Calculated properties

[rev-vdW-DF2] decomposition of adsorbed Al(Me-amd)I to adsorbed AlI and adsorbed Me-amd on Al3Sc(111) terminated by both Al and Sc, Me-amd: N,N'-dimethylacetamidinate (remark: this method puts whole depositions too far uphill): reaction energy with each species adsorbed separately = 0.20 eV
[RPBE + transition-state theory with r2SCAN vibrations] AlPd [P2_13], 0.2 at.% Pd-rich (remark: the same calculation in r2SCAN missed its lab check on diffusion in compounds): local Arrhenius slope −kB ∂ln D/∂(1/T) at 300 °C for net-transport, non-tracer D of whole formula units = 1.72 eV, common logarithm of the net-transport formula-unit diffusivity (not a tracer diffusivity) in cm²/s at 100 °C = -27.7, common logarithm of the net-transport formula-unit diffusivity (not a tracer diffusivity) in cm²/s at 300 °C = -19.6, common logarithm of the net-transport formula-unit diffusivity (not a tracer diffusivity) in cm²/s at 400 °C = -17.3